Calculated properties

Q: What does r2SCAN meta-GGA give for monoclinic Sn2GeSi in P2/m?
A: The density ρ is 4.84 g/cm³, the energy above the lowest-energy combination of other phases is 92 meV per atom and the cohesive energy per atom is 3.67 eV per atom.

Task: estimate the r2SCAN meta-GGA result for CuMnF4 in P21/c.
Answer: calculated direct band gap 0.46 eV

Task: estimate the r2SCAN meta-GGA result for the (101) facet of orthorhombic Gd2CrNiSi4 in Pmmn.
Answer: surface energy per unit area 1.63 J/m2

Q: What does r2SCAN meta-GGA give for orthorhombic BeCN2 in Pnma?
A: The calculated bandgap is 2.57 eV.